Calculations on Hf4 N4 Nb1 [I4/m] with Eliashberg theory (on r2SCAN's linear response, with PBEsol's spin-orbit correction) yield a Sommerfeld coefficient γ (r2SCAN, SOC-corrected where applicable) of 9.93 mJ/(mol K²), a superconducting transition temperature from anisotropic Eliashberg theory in r2SCAN, including any correction for spin-orbit coupling of 1.8 K, a dimensionless e-ph coupling constant of 0.49, a Tc (isotropic Migdal–Eliashberg) of 1.6 K, a London magnetic penetration depth of the defect-free crystal (r2SCAN plus any SOC correction) of 64 nm and a r2SCAN superconducting coherence length in the clean limit, including any spin-orbit correction of 260 nm.
Calculations on Sr2La2MgTi3O12 [P1] with DFT-HSE06 yield a theoretical band gap including spin-orbit coupling of 3.59 eV.
Calculations on Mg1 Pd2 Pt5 [I4/mmm] with r2SCAN+rVV10 yield a compression modulus of 228 GPa.
With DFT-r2SCAN, we obtain for Heusler Co₂MnSn an elastic shear modulus of 92 GPa and a Young's modulus of elasticity of 235 GPa.